Calculated properties

GaAl₃As₃Sb (Amm2, #38), beryllium atom occupying an aluminum lattice site (next to 2 As and 2 Sb), 1 in 12
functional: r2SCAN+SOC
substitution energy: 0.88 eV